DFT results

Formula, Symmetry, Functional, Calculated band-gap energy [eV]
Cs3La2PaS6, C2/m, HSE06, 0.00
Ca3In2Zn2, "Cmmm, No. 65", r2SCAN, 0.00
FeO5Te2, "Pna2_1, No. 33", HSE06, 2.28
F6KTl2V, "P2_1/c, No. 14", HSE06, 3.54